Simulation summary

Formula  Symmetry  Case  Theory  Q_Bader(Cu), q = +1 [e]  Q_Bader(Cu), q = -2 [e]  Q_Bader(Cu), q = -3 [e]  Q_Bader(Cu), q = -4 [e]
B-Nb2O5  C2/c  Cu on Nb's site  r2SCAN  1.36  1.56  1.36  1.08